Simulation summary

BaAlSnBi [I4/mmm] by PBE → theoretical density 6.31 g/cm3, E<sub>compound</sub> − E<sub>competing</sub> phases 45 meV atom⁻¹, E<sub>coh</sub> 3.19 eV atom⁻¹, density of states at the Fermi energy 0.32 per eV per atom